- Bi1 O1 S2 Sb1, two-dimensional (2D) nanosheet: HSE06+D3(BJ) (remark: doubtful) ionisation energy 5.4 eV
- hexagonal ZnTe (11-20) in P6_3mc, 8.6 Å thick film: PBEsol mean nearest-neighbour distance 2.580 angstrom, separation of the film's two opposite outermost atomic planes 6.804 angstrom, smallest interatomic separation 2.560 angstrom
- Fe2CoAl in P4/mmm, neutral N interstitial, 32-atom cell, from the pure elements: r²SCAN (remark: doubtful: it includes the strain energy of another functional's geometry) formation energy 0.5 eV
- ordered Si2.5GeSn0.5C in R3m, B on the C site (B_C) (site 1 of 2), with 25% boron: r²SCAN cell length a 3.625 angstrom, lattice parameter c 46.66 angstrom, ⟨d⟩ from the doped site to its 4 NNs 2.103 angstrom, lattice volume change on a per-atom basis 0.909 %
- WCoAl in P3112: r²SCAN computed band gap 0.0 eV
- Bi5 Sb1 Se1 Te8, two-dimensional (2D) nanosheet: r²SCAN (remark: doubtful) ionisation energy 5.6 eV
- Cu3Al in Pmmn, (100) surface, 6.3 Å film: PBEsol density of states N(E) averaged over approximately E_F ± 0.2 eV 0.419 states/eV per atom
- Sr2TiSnO6 in P4/mmm: PBEsol (remark: doubtful) direction-averaged hole mass m_h (harmonic mean) 1.092 m_e
- TiSi in Cmmm, (100) surface, 14.5 Å film: PBEsol mean nearest-neighbour distance 2.613 angstrom, separation of the film's two opposite outermost atomic planes 12.75 angstrom, smallest interatomic separation 2.594 angstrom
- TaNbMoWSe8 in Pmm2: rev-vdW-DF2 formation energy -0.7 eV atom⁻¹
- α-Hf: PBE density of states N(E) averaged over approximately E_F ± 0.4 eV 0.854 states/eV per atom
- ordered Ta1.5Nb1.5C2N in C2: PBE ρ 10.33 g/cc, mean nearest-neighbour distance 2.126 angstrom, cell length a 10.98 angstrom, cell parameter along the b axis 5.262 angstrom, lattice parameter c 5.930 angstrom, lattice parameter β (conventional cell) 122.7 deg
- Ca1 Co2 Ge2 (101) in I4/mmm, 7.4 Å thick film: PBE (remark: doubtful) density of states N(E) averaged over approximately E_F ± 0.2 eV 0.570 states/eV per atom
- Cl1 O1 V1 in Pmmn, two-dimensional (2D) nanosheet, 1 monolayer: PBE+D3(BJ) (remark: doubtful: differences from other cells or methods may come from unequal k-meshes, smearings or other settings) z_max − z_min of the atomic positions 5.202 angstrom, cell parameter along the b axis 3.730 angstrom
- Li1 Zn3 in P6_3/mmc: r2SCAN+D4 (remark: doubtful: it includes the strain energy of another functional's geometry) formation energy -0.2 eV atom⁻¹
- NiBiP in Pca21, (100) surface, 9.0 Å film: PBEsol workfunction 4.2 eV
- antifluorite Ir2P (111), 16.1 Å thick film: LDA (remark: doubtful: it includes the strain energy of another functional's geometry) specific surface energy 2.3 J m⁻²
- r-BN in R3m, two-dimensional (2D) nanosheet, 1 monolayer: LDA electron affinity (EA) 1.5 eV; vs measured: BN (cubic, F-43m): electron affinity = -0.3 eV
- In1 S1 Sb1 Te2 in R3m, two-dimensional (2D) nanosheet, 2-layer: LDA (remark: doubtful) electron affinity (EA) 5.5 eV
- ordered AlAs0.5P0.5 in P-4m2: PBE+D3(BJ) (remark: doubtful: it includes the strain energy of another functional's geometry) mixing energy relative to AlAs and AlP in the F-43m structure 6.978 meV per atom
- wurtzite CdSe (11-20), 6.5 Å thick film: BLYP+D3(BJ) electron affinity (EA) 3.9 eV; vs measured: CdSe (P63mc): electron affinity = 4.95 eV (approximate value)
- Be8 Sb1 Te7 in Fmm2, close dopant pair: PBE+D3(BJ) net magnetic moment of the simulation cell (spin only) 0.000 Bohr magnetons, maximum spin magnetic moment on a single atom 0.000 Bohr magnetons
- θ-Al2Cu (101), 3.8 Å thick film: PET-OMAD-S (machine-learned potential) specific surface energy 1.3 J m⁻²
- S1 Te1 Ti1 in P3m1, two-dimensional (2D) nanosheet, 4-layer: r²SCAN (remark: doubtful) workfunction 5.2 eV